DFT results

## BaLaON (space group Pca21)
r2SCAN results
electron m* (∥ a): 0.44 mₑ
electron effective mass along c: 0.50 mₑ
me* along b: 0.50 mₑ

## trigonal iron thiogallate
r²SCAN+rVV10 results
me* in the ab plane: 8.7 mₑ
electron effective mass along c: 7.0 mₑ

## Li(NH3)2Cl (space group C2/c)
r²SCAN+rVV10 results
electron effective mass in a direction tilted 11 degrees from the a axis: 0.53 mₑ
electron effective mass perpendicular to that direction: 0.62 mₑ

## Ni2Co3Te3O16 (space group Cm)
r²SCAN+U results
electron m* (∥ a): 0.78 mₑ
me* along b: 1.6 mₑ
electron effective mass along c: 26 mₑ

## C11H15N3O4S (space group P-1)
r²SCAN+rVV10 results
electron effective mass in a direction tilted 3 degrees from the a axis: 3.2 mₑ
conduction-band effective mass at 12° to the b direction: 34 mₑ

## Ag2HgIrF8 (space group P2/m)
r2SCAN results
me* along b: 27 mₑ
conduction-band effective mass along the [101] axis: 29 mₑ

## PmLuSe3 (space group Cmcm)
r²SCAN+rVV10 results
electron m* (∥ a): 0.37 mₑ
electron effective mass along c: 0.64 mₑ
me* along b: 0.85 mₑ

## C9H9BrO3 (space group P2_1)
r²SCAN+rVV10 results
me* along b: 3.0 mₑ
electron effective mass in a direction tilted 13 degrees from the a axis: 5.0 mₑ
electron effective mass at 13° from the normal to the ab plane: 12 mₑ